Calculated properties

Compound, Symmetry, Case, Method, Computed band gap [eV]
IrIn2, "Fddd, #70", +3% biaxial strain in the (001) plane, vdW-DF3-opt1, 0.00
Ag4Co, "Ibam, #72", "+1.5% uniaxial strain along [100], other dimensions held", hybrid DFT (HSE06), 0.00
W2Ru5Al, "Amm2, #38", -, HSE12, 0.00
HgTeSe2, C2/m, -, DFT (LDA), 0.17
CuHg2AlSe4, "Cm, #8", -, M06-HF, 5.69
AlGaSe2Te, "R3m, #160", -, DFT (r2SCAN), 0.40
RbLiPbF6, "P312, #149", -, r2SCANh, 5.47
K2RuF6, "P-3m1, #164", -, rSCAN, 0.00